Nb2OsPtSn2 (space group I-42d)
functional: r²SCAN
electron density of states mass: 0.69 m_e
effective density of conduction states at 300 K: 1.4e+19 per cm³
distance to the next conduction band: 0.00 eV
hole mass: 0.96 m_e
hole density of states mass: 2.8 m_e
effective density of valence states at 300 K: 1.2e+20 per cm³

C29H29NO8S2 (space group P1)
functional: r2SCAN+rVV10
electron density of states mass: 14 m_e
effective density of conduction states at 300 K: 1.4e+21 per cm³
distance to the next conduction band: 0.03 eV
hole mass: 24 m_e
hole density of states mass: 12 m_e
effective density of valence states at 300 K: 1e+21 per cm³